First-principles data

r²SCAN run on N vacancy near the Si3N4/Al0.25Ga0.75N interface, polar faces of Al0.25Ga0.75N, 3.3 Å into the Al0.25Ga0.75N from interface 2, the N face, (000-1), of Al0.25Ga0.75N against Si3N4, at a site bonded to 1 Al + 3 Ga (remark: one site in one model; not converged with the cell's size; the same calculation in HSE06 missed its lab check) finished: trap energy E_T − E_V for the +3/+1 transition, with respect to the Al0.25Ga0.75N valence band = 0.36 eV
GGA-PBEsol run on Al3Li (Pm-3m), randomly placed Al vacancies, 5.8 per 100 lattice sites, or 8% of the Al sites finished: density of states at the Fermi level = 0.35 states/(eV atom)